First-principles data

Within r2SCAN, Ru3Ti2Zr2N7 in R3m (under biaxial strain of -1% in the (0001) plane) is found to have an atomic volume of 10.3 Å³/atom.
Within MACE-MPA-0 (machine-learned potential), Sn4AgPd3Ca2 in P-4m2 is found to have an atomic volume of 23.4 Å³/atom.